We ran r2SCAN + SOC on LaRu3B2 in P6/mmm (r2SCAN structure) and found that its mean Fermi velocity v_F is 4.27 ×10⁵ m/s. When YPdGa in Pnma (r2SCAN structure, axes b < a < c) is calculated with PBEsol, the mean Fermi velocity v_F is 4.40 ×10⁵ m/s. We ran LAK on CsC8 in P6/mmm (r2SCAN structure) and found that its mean Fermi velocity v_F is 6.90 ×10⁵ m/s. When Pd3Pb in Pm-3m (r2SCAN structure) is calculated with LAK, the mean Fermi velocity v_F is 5.19 ×10⁵ m/s. We ran HSE06 on Zr2Cd in I4/mmm (r2SCAN structure) and found that its mean Fermi velocity v_F is 5.52 ×10⁵ m/s. We ran r2SCAN + SOC on LaPdSb in P63/mmc (r2SCAN structure) (remark: without dispersion, so weakly bound layers or chains may lie too far apart) and found that its mean Fermi velocity v_F is 3.82 ×10⁵ m/s. We ran r²SCAN on alpha-LaC2 (r2SCAN structure) and found that its mean Fermi velocity v_F is 8.50 ×10⁵ m/s. We ran r²SCAN on cubic perovskite SrNbO3 in Pm-3m (r2SCAN structure) and found that its mean Fermi velocity v_F is 6.99 ×10⁵ m/s. When SrNiSi3 in I4mm (r2SCAN structure) is calculated with r2SCAN + SOC, the mean Fermi velocity v_F is 7.29 ×10⁵ m/s. When hexagonal MoP (r2SCAN structure) is calculated with r²SCAN, the mean Fermi velocity v_F is 7.05 ×10⁵ m/s. When LiPdGa2 in Fm-3m (r2SCAN structure) is calculated with PBEsol, the mean Fermi velocity v_F is 11.4 ×10⁵ m/s. When Li2AgSn in F-43m (r2SCAN structure) is calculated with r²SCAN, the mean Fermi velocity v_F is 10.8 ×10⁵ m/s. We ran HSE06 on Rh5B4 in P63/mmc (r2SCAN structure) and found that its mean Fermi velocity v_F is 5.16 ×10⁵ m/s. When ScNi4Sn in F-43m (r2SCAN structure) is calculated with r²SCAN, the mean Fermi velocity v_F is 2.80 ×10⁵ m/s. We ran r2SCAN + SOC on MoAl5 in P6322 (r2SCAN structure) and found that its mean Fermi velocity v_F is 7.39 ×10⁵ m/s. When Ta5Ge3B in P63/mcm (r2SCAN structure) is calculated with r2SCAN + SOC, the mean Fermi velocity v_F is 3.98 ×10⁵ m/s.